Calculated properties

Pt2MnIn in I4/mmm
functional: r²SCAN
net moment: 1.1 μB/atom

P1 Rh2 Sn1 Sr1 in P4/nmm, No. 129
functional: r²SCAN
net moment: 0.0 μB/atom

Bi2 Cd1 Ce1 in I4/mmm, No. 139
functional: r²SCAN+rVV10
net moment: 0.3 μB/atom

Sc6RuSb2 in P-62m
functional: r²SCAN
net moment: 0.1 μB/atom

Fe4 K4 O20 P5 in Cc, No. 9
functional: r²SCAN+U
net moment: 0.0 μB/atom

Am1 F1 I1 in P4/nmm, No. 129
functional: r²SCAN+rVV10
net moment: 0.0 μB/atom

C20H16N14Ni in P-1, No. 2
functional: r²SCAN+rVV10
net moment: 0.0 μB/atom

La6MnSb15 in Imm2
functional: r²SCAN+rVV10
net moment: 0.2 μB/atom

Cl5 Li1 Pa1 in C2/c, No. 15
functional: r²SCAN+rVV10
net moment: 0.0 μB/atom

Fr2NaEuCl6 in Fm-3m
functional: r²SCAN+rVV10
net moment: 0.6 μB/atom

Br6 In1 Pu1 Rb2 in P21/c, No. 14
functional: r²SCAN+U
net moment: 0.5 μB/atom

O1 Rb1 Se2 Ti2 in P4/mmm, No. 123
functional: r²SCAN
net moment: 0.0 μB/atom

Ge1 Ni6 Pt2 in C2/m, No. 12
functional: r²SCAN
net moment: 0.4 μB/atom

Co1 La6 Ru1 in R-3, No. 148
functional: r²SCAN
net moment: 0.0 μB/atom

dimanganese nitride in P-31m, No. 162
functional: r²SCAN
net moment: 0.0 μB/atom

Ca7 Y1 in Fm-3m, No. 225
functional: r²SCAN
net moment: 0.0 μB/atom

Np1 O6 Sc1 Y1 in P-31c, No. 163
functional: r²SCAN+U
net moment: 0.1 μB/atom

Cl7 Cs3 Mn1 in P4/mbm, No. 127
functional: r²SCAN+U+rVV10
net moment: 0.3 μB/atom

Mo1 S4 Ta1 in Cmm2, No. 35
functional: r²SCAN+rVV10
net moment: 0.0 μB/atom

Fe8 Ge1 Mn4 Si3 in R-3m, No. 166
functional: r²SCAN
net moment: 0.0 μB/atom

Li1 Ni1 O4 Pt1 in Imma, No. 74
functional: r²SCAN+U
net moment: 0.0 μB/atom

Bi2 Mn1 Sc3 Zr3 in P-62m, No. 189
functional: r²SCAN
net moment: 0.0 μB/atom

Cu1 Gd1 Zn2 in Cmcm, No. 63
functional: r²SCAN
net moment: 1.9 μB/atom

Ag1 Ni1 S3 Ti1 in P21/m, No. 11
functional: r²SCAN
net moment: 0.1 μB/atom

Mg2 Mn12 P7 in P-6, No. 174
functional: r²SCAN
net moment: 0.0 μB/atom

Co1 O8 P2 Sn1 in P21/m, No. 11
functional: r²SCAN+U
net moment: 0.0 μB/atom

TlV5Se8 in Cm
functional: r²SCAN
net moment: 0.7 μB/atom

Hf2MoB6 in P6/mmm
functional: r²SCAN
net moment: 0.1 μB/atom

Co5 Pd1 S8 in F-43m, No. 216
functional: r²SCAN
net moment: 0.1 μB/atom

Cr2 O7 Ti2 in C2/m, No. 12
functional: r²SCAN+U
net moment: 0.0 μB/atom

MoCrB in Pnma
functional: r²SCAN
net moment: 0.0 μB/atom

Bi2 Ni1 O6 in Pnnm, No. 58
functional: r²SCAN+U
net moment: 0.0 μB/atom